Ag3Cd (space group P63/mmc), (0001) surface, 9.5 Å film | MACE-MPA-0 (machine-learned potential) | E_surf 0.65 J/m2